We ran HSEsol on InAl31Sb16P16 (C2) and found that its magnetization M is 0.00 μB/atom.
We ran r2SCAN+rVV10 on BiTiO3Br (C2/m) and found that its cell volume per atom is 16.9 A^3/atom.
We ran hybrid DFT (HSE06) on KGa(SO4)2 (C2/m) and found that its computed direct gap Eg^dir is 6.88 eV.
When tetragonal tungsten bronze Ba3Nb5O15 is calculated with r2SCAN+rVV10, the enthalpy of formation is -3.18 eV/atom.